Calculated properties

HSE06 hybrid DFT gives Cr₄SSe₃ (No. 3) a calculated minimum vertical gap between the valence and conduction bands of 1.78 eV.

DFT (PBE) predicts that B₆TaZr₂ (No. 191) has a theoretical density of 8.00 g cm⁻³, an energy relative to competing phases of 1 meV/atom, a cohesive energy Ec of 7.36 eV per atom and a N(EF) of 0.21 per eV per atom.

r2SCAN meta-GGA gives AlMn₉ (No. 4) a maximum magnetic moment on an individual atom of 3.71 μ_B, a saturation magnetisation μ_0M_s of 0.31 T, an abs(P(EF)) of 16 % and a lowest energy among non-FM spin configurations, referenced to FM of -277 meV per magnetic atom.

r2SCAN linear response predicts that Ca₂O₆ReTi (No. 14) (transition: Néel) has a θCW (linear response) of -557 K.

DFT (PBE) predicts that B₂HO₂ (No. 43) has a theoretical density of 0.62 g cm⁻³, an energy relative to competing phases of 126 meV/atom and a cohesive energy Ec of 5.68 eV per atom.

HSE06 hybrid DFT predicts that DyLiO₂ (No. 62) (remark: 4f levels left out) has a calculated VBM–CBM gap of 6.30 eV.

r2SCAN meta-GGA gives KRbTe₃ (No. 59) a theoretical density of 4.35 g cm⁻³, an energy relative to competing phases of 10 meV/atom and a cohesive energy Ec of 2.54 eV per atom.

HSE06 hybrid DFT predicts that Cd2ICl (P3m1) has a calculated minimum vertical gap between the valence and conduction bands of 2.81 eV.

r2SCAN meta-GGA gives CoHfP (No. 62) a net spin moment of 0.00 μ_B/atom.

DD-r2SCANH with spin-orbit coupling gives Cs₂MgO₆Te₂ (No. 164) an Eg^dir − Eg (DD-r2SCANH) of 0.23 eV.

r2SCAN+U gives F₄NaW (No. 13) a maximum magnetic moment on an individual atom of 1.43 μ_B, a saturation magnetisation μ_0M_s of 0.00 T and a lowest energy among non-FM spin configurations, referenced to FM of -1 meV per magnetic atom.

r2SCAN linear response, mean field gives orthorhombic FeO₃Y (transition: Néel) a Néel temperature in the mean-field approximation (linear response) of 860 K.